Crystal & Symmetry & Case & Functional & Theoretical direct band gap [eV] & Hole conductivity effective mass (directional harmonic mean) [m_e] \\
\hline
Hf3TiS3Se5 & Pm & sheet, 1 layer & HSE06+D3(BJ) & 1.008 & 0.192 \\